compound & space group & functional & highest longitudinal-optic (LO) polar mode frequency [1/cm] \\
\hline
K$_{6}$Si$_{2}$O$_{7}$ & P2$_{1}$/c, #14 & DFT-r2SCAN & 998 \\
MgCd$_{2}$O$_{3}$ & Cc, #9 & DFT-r2SCAN & 586 \\
BaMg2Sn2O7 & I4/mmm & DFT-r2SCAN & 776 \\
Mg3TeSe2 & Cc & r2SCAN and r2SCAN+rVV10 & 329 \\